bare tungsten(110), (cyclopentadienyl)tris(dimethylamido)hafnium adsorbed on a full inhibitor layer of benzenethiol (bound by PhSH → C6H5S* + ½ H2; 2.0 per nm²), less one molecule per cell,, 1.48 nm² cell by r2SCAN+rVV10 => shortest distance from the molecule's C to the surface's W 2.14 Å, height of the precursor's Hf above the undisturbed layer's top heavy atom 2.1 Å, net Bader charge of the adsorbed molecule -1.08 e